Mg2Zn2Se3Te in #8; hybrid DFT (HSE06); shortest distance between two atoms 2.470 Å
K2NaZnF6 in I4/m, Cd substituting for Zn, 1 in 4; DFT (r2SCAN); density of states within about 0.4 eV of the Fermi level 0.536 states/eV per atom
B2 VRu in #221, Mo_Ru, 1-in-16 replacement; SOGGA; density of states within about 0.4 eV of the Fermi level 1.339 states/eV per atom
ZrTi3N2 in Amm2, (010) surface, 3.5 Å film; hybrid DFT (HSE06); density of states within about 0.2 eV of the Fermi level 0.585 states/eV per atom
ZnAs4 in #14; DFT (r2SCAN); density 5.514 g/cm³; mean distance to the nearest neighbour 2.469 Å; lattice constant a 5.300 Å; lattice constant b 5.390 Å; lattice constant c 7.782 Å; β of the conventional cell 98.42 °
Co6Ga5Ge in #65, (010) surface, thickness t = 6.0 Å; DFT (r2SCAN) (remark: doubtful); surface energy 1.5 J/m2
Ca2AlTaO6 in #14; r²SCAN+rVV10; calculated band gap 4.8 eV
Pd2In in #12, (110) surface, thickness t = 7.4 Å; DFT (PBEsol); surface energy 1.6 J/m2
TaTi2Sn2Se10 in #12, nanosheet, thickness of 2 layers; r²SCAN+D3(BJ); cleavage energy 0.4 J/m2
LiBi3O4At2 in #38; PET-MAD-S 1.6+D3(BJ) (machine-learned potential); lowest optical phonon at the zone centre (negative if imaginary) 49.58 cm⁻¹
TiRhAs in #157; rev-vdW-DF2; density of states within about 0.4 eV of the Fermi level 0.744 states/eV per atom
Ni6In2C in #123, V_Ni^0 (13-fold site), 36-atom supercell, referenced to the pure elements; DFT (LDA) (remark: doubtful: it includes the strain energy of another functional's geometry); formation energy 1.4 eV
K2SeSO8 in #1; MACE-MPA-0 (machine-learned potential); bulk modulus 17 GPa
Ru2CoCu2Al5 in P4mm, neutral Al-on-Ru antisite (next to 8 Al, 1 Co and 5 Ru), 40-atom cell; DFT (PBEsol); density of states within about 0.4 eV of the Fermi level 0.298 states/eV per atom; spin polarisation near the Fermi level 1.33 %; net spin moment of the cell 1.679 μB; largest spin moment on one atom 0.529 μB
Fr2SnI4, thin film exposing the (100) face, roughly 12 angstroms thick, using the ordered phase's crystallographic axes, outermost iodine atoms replaced by bromine; hybrid DFT (HSE06); calculated band gap 2.2 eV
corundum-type V2O3 in R-3c, Cl substituting for O, 1 in 24; hybrid DFT (HSE06); net spin moment of the cell 33 μB; largest spin moment on one atom 1.730 μB